the aqueous cleavage of the Si-O bond of Si(OH)F2-OSiH3 (a cluster model of SiO2) by HF, 1 further explicit water, etchant at 1 mol/L, associative path | PBE0-D3(BJ)/SMD//B3LYP-D4 (remark: this method missed its lab check) | free energy of adduct intermediate IM3 with respect to the isolated reactants at 25 °C 30.6 kJ/mol | free energy of the product complex with respect to the isolated reactants at 25 °C 23.1 kJ/mol
wurtzite AlN (P63mc), Sb on N's site, charge +3, spin 3/2, about C3v symmetry, nucleus: Al with 4 N at 1.84 to 1.96 Å and 1 Al at 2.55 Å, 4.62 Å from the atom with the most spin, mean of 3 alike | r2SCAN on HSE06 geometries (remark: the ground state is unsure) | aluminum-27 nuclear quadrupole coupling eQV_zz/h -10.0 MHz | net unpaired spin inside the atomic Voronoi polyhedron 0.012 electrons